Simulation summary

1. OSSn (space group P4/nmm): PBE+D3(BJ) calculated density 5.890 g/cc, average nearest-neighbor distance ⟨d$_{NN}$⟩ 2.395 Å, lattice parameter a 3.551 Å, c-axis length 7.459 Å, mean bond length between the Sn site and its 4 nearest neighbours 2.180 Å [lab value: OSSn (phase not stated): density = 5.31 g/cm³ (experimental, not X-ray)]
2. Cl$_{6}$LiNb (space group R$\bar{3}$), -1.6% uniaxial strain along [0001]: PBEsol harmonic average of the effective mass of holes over crystal directions 0.992 m_0, E$_{strained}$ − E$_{unstrained}$ 0.948 meV atom⁻¹, tension-positive uniaxial stress -0.579 GPa